With r²SCAN+D3(BJ), we obtain for AuIn₂ScO₆ [P1̄] a me* of 1.06 m_e.
With PBEsol+D3, we obtain for Al₂ZnO₄ [Cmcm] a me* of 0.32 m_e.
Calculations on K₂H₂SSe [Pm] with r²SCAN yield a me* of 0.40 m_e.
Calculations on TlClBr₂ [P1] with LDA yield a me* of 0.35 m_e.